First-principles data

crystal	space group	system	method	remark	result
luzonite Ga₀.₇₅Al₀.₂₅As	No. 215	Mn_Ga, ordered alloy, chemical potentials referenced to the elemental phases	hybrid DFT (HSE06)	a hybrid suits this metal reservoir poorly; not checked against measurements	E_form (EF at midgap) -0.02 eV; most stable charge state with the Fermi level at midgap -1 e; defect formation energy ΔHD,q (q = -1, EF = EV) 0.82 eV
AlH(CH3)2 adsorbed on Al/Cu-terminated θ-CuAl2(101)	-	-	rev-vdW-DF2	-	shortest Al-Cu distance (adsorbate Al, surface Cu) 2.51 Å; minimum Al-Al bond length between adsorbate and surface 2.75 Å; shortest H-Al distance (adsorbate H, surface Al) 1.70 Å; maximum Al–C bond distance in the adsorbate 1.98 Å; intra-adsorbate Al–H bond length 1.88 Å
Si-I	-	complex formed by a gold substitutional and a vanadium interstitial defect, spin state with total moment 2 μB for defect charge +2 and 1 μB for defect charge +1	HISS	may be a broken-symmetry spin state; such values missed their lab check	Eem^vert (e⁻ capture, initial q = +2) 1.13 eV; E_abs for electron photoemission to the conduction band from q = +1 (vertical) 1.35 eV; photon energy of vertical emission on hole capture at charge +1, if radiative 0.07 eV; vertical photoionisation energy for hole release from charge state +2 0.29 eV
alpha-Al₂O₃	No. 167	nearest-neighbor C_O–V_O pair, overall spin moment 1 μB when the defect charge is -1, 0 μB when it is -2, metastable arrangement when it is -2	hybrid DFT (HSE06)	such barriers missed their lab check, and real ones can be far lower	classical electron trapping barrier from configuration-coordinate potential energy curves, defect charge -1 before capture 0.33 eV; activation barrier for capture of an electron at charge -1, Marcus model 0.36 eV
bare GaAs(110)	-	N atom (bonded to 2 H and N) of intact adsorbed N2H4, coverage 0.74 per nm²	r2SCAN on r2SCAN+rVV10 geometries	-	Q_Bader of N (ground state) -0.76 e; final-state partial charge on N from Bader analysis, including the charge of the core hole -0.90 e; number of electrons gained by the adsorbate on core-hole formation from Bader analysis, which overestimates the charge transfer 0.26
Ir	Fm-3m	adsorbed atomic Cl on the (111) surface, unreconstructed, with the B step (close-packed, with a triangular microfacet), on the vicinal (332) surface with terraces 12.5 Å wide, one Cl per 8.1 Å of step	DFT-PBEsol	the same calculation in r2SCAN+rVV10 missed its lab check	step binding energy (most stable step site vs. most stable terrace site, positive if the step is favored) 0.58 eV; ΔE_step per unit step length (Cl, terrace → step) -71 meV/Å; log₁₀ of the step/terrace Boltzmann population ratio per site at 25 °C (lowest-energy site of each, dilute limit) 9.8; log₁₀ of the step/terrace Boltzmann population ratio per site at 200 °C (lowest-energy site of each, dilute limit) 6.2; log₁₀ of the step/terrace Boltzmann population ratio per site at 400 °C (lowest-energy site of each, dilute limit) 4.4
a-Ga-Zn-O (cation ratio Ga:Zn = 2:1)	-	Zn atom (bonded to 4 O; 3.06 Å from the defect) at interstitial H (charge +1; as a hydroxyl; nearest metals Zn at 2.4 Å, Ga at 2.4 Å, Ga at 2.5 Å, Zn at 2.6 Å and Ga at 2.7 Å)	LAK on r2SCAN geometries	such values missed their lab check; a learned potential made the glass	QCC C_Q for Zn-67 -9.8 MHz
a-Ga-Zn-O (cation ratio Ga:Zn = 1:5)	-	O atom (bonded to 1 Ga and 3 Zn; 2.87 Å from the defect) at interstitial H (charge -1; as H on metal; nearest metals Zn at 1.7 Å, Zn at 1.7 Å, Ga at 2.9 Å, Zn at 3.2 Å and Zn at 3.2 Å)	LAK on r2SCAN geometries	such values missed their lab check; a learned potential made the glass; usually not the lowest form at this charge	oxygen-17 quadrupolar coupling C_Q 1.47 MHz
Ti-terminated C49 TiSi2(010) / 8 Cl atoms per nm² / Si2-terminated C49 TiSi2(010) junction	-	stacking from bottom to top, close-packed rows parallel	LAK + Landauer transport	the same calculation in r2SCAN missed its lab check on sharp joins of pure metals; an idealized interface; may not be converged	specific resistance (resistance × area) 171 fΩ m²; mean electron reflection probability 97.3 %; Landauer conductance per unit cross-sectional area 0.005688 ×10¹⁵ S/m²
monoclinic HfO2	P21/c	W on Hf's site next to a vacancy of O, on the O site with 4 Hf neighbours at a mean 2.20 Å, net spin 2 μB at charge +2 and 1 μB at charge +1, in a metastable form at charge +2	DFT (r2SCAN)	such barriers missed their lab check, and real ones can be far lower	classical electron trapping barrier from configuration-coordinate potential energy curves, defect charge +2 before capture 0.45 eV; activation barrier for capture of an electron at charge +2, Marcus model 0.42 eV
an extra Sn atom in amorphous Ta40W35Si25	-	relaxed from the largest voids, mean over sites	DFT (r2SCAN)	a learned potential made the glass	Bader charge of Sn at the transition state of the easiest hop -0.35 e; atoms-in-molecules (AIM) volume of Sn at the saddle of the easiest diffusion jump 19.4 Å^3; Sn magmom at the transition state of the easiest hop 0 μB; nearest-neighbor distance of Sn at the saddle point of the lowest-barrier hop 2.58 Å
RuSi	No. 221	Rh_Ru	RPBE on r2SCAN geometries	not checked against measurements	dissolution energy of Rh with elemental bulk Rh and Ru as reference states 0.20 eV
monoclinic HfO₂, space group P21/c, doped with calcium (6.25% of cation sites) and containing 3.12% compensating oxygen vacancies	-	lattice-matched to the polar phase's (111) plane under +2% biaxial strain, own minimum-energy orientation, cation disorder from a single Hf₃₀Ca₂O₆₂ SQS	HSE06 on r2SCAN+rVV10 geometries	not checked against measurements	energy relative to the polar orthorhombic Pca2_1 film 10.9 meV per formula unit
cleavage of the In–As bond by HF in water for the In(OH)₂(H₂O)-AsH₂ cluster model of InAs	-	explicit solvation by 2 further H2O, 1 mol dm⁻³ etchant, mechanism in which the metal first coordinates the new ligand	LC-ωPBE-D3(BJ)/SMD//B3LYP-D4	this method missed its lab check; the change with temperature is unreliable; the metal has fewer neighbors than in many solids, so may react far more easily than its film; the metal may hold too few waters; ωB97M-V's barriers on metals are below measured ones	log10 of the Eyring rate constant per bond (s⁻¹) at 80 °C and 1 M etchant 0.3
wurtzite GaN co-doped with Zn (37.5% of cation sites) and Mo (12.5% of cation sites)	-	zero external stress, single Ga₂₄Zn₁₈Mo₆N₄₈ SQS cell, concerted ferroelectric switching via layered hexagonal geometry	HSE06 on r2SCAN+rVV10 geometries	not checked against measurements; a structure wasn't relaxed in its final electronic state; a structure has almost no gap, so the k-mesh may be too coarse; the saddle didn't fully converge; an electronic state is unsure	ΔEsw (switching barrier) 219.5 meV per formula unit
gas-phase reaction IrCl3 + NH3 → IrCl2(NH2) + HCl	-	-	transition-state theory on CCSD(T)//PBE0-D3(BJ)	not checked against measurements; the program warned about an electronic state; a large T1 diagnostic; the products need a change of spin; the barrier from the reactants' complex may be much higher	base-10 logarithm of the per-molecule reaction rate in s⁻¹ at 200 °C and p(co-reactant) = 100 Pa 1.5; base-10 logarithm of the per-molecule reaction rate in s⁻¹ at 300 °C and p(co-reactant) = 100 Pa 1.8; base-10 logarithm of the per-molecule reaction rate in s⁻¹ at 400 °C and p(co-reactant) = 100 Pa 2.0